Computed values

[CHGNet 0.3.0+D3(BJ) (machine-learned potential)] MgZnTe2 (R3m), (11-20) face, 8.8 Å film: specific surface energy = 0.33 J/m2
[PET-MAD-S 1.6 (machine-learned potential)] MgPb (Pmma), (100) face, 13.3 Å film (remark: doubtful): specific surface energy = 0.33 J/m2